compound & symmetry & case & functional & computed electronic band gap [eV] & experiment \\
\hline
cubic CuMg3O4 & Pm-3m & - & LAK & 0.00 & - \\
trigonal GeSi4C5 & P3m1 & - & HSE06@PBE & 2.36 & - \\
low cristobalite (silica) & - & +2.4% uniaxial strain parallel to [100] & PBEsol+D3(BJ) & 5.55 & unstrained SiO2 (phase not stated): band gap 9.0 eV (indirect) \\
hexagonal GaInTe2 & P63mc & - & HSEsol & 0.57 & - \\
rutile FeF2 & P42/mnm & +2% uniaxial strain along [100], other dimensions held & r2SCAN0 & 4.62 & - \\
RbCd2AsTe & I-4m2 & - & DFT-PBE & 0.00 & - \\
tetragonal HfZrO4 (HZO) & I-4m2 & at the lattice parameters of HfTiO4 & GW (G0W0@PBE) & 6.01 & - \\
monoclinic Ge2Sb2Se5 & Cm & (010) in-plane biaxial strain of +1.6%, no out-of-plane cell relaxation & HSEsol & 0.28 & - \\
kappa-Ga2O3 & Pna21 & - & DFT-PBE & 2.48 & band gap 4.9 eV (κ) \\
InGaAl4N6 & Cm & -2.25% uniaxial strain along [010] & HSE06@PBE & 3.54 & - \\
trigonal HgCd5Se6 & P-3m1 & - & PBE+rVV10L & 0.00 & - \\
TiSSe & - & isolated sheet, at the lattice parameters of ZrSSe & DFT-HSE06 & 1.12 & - \\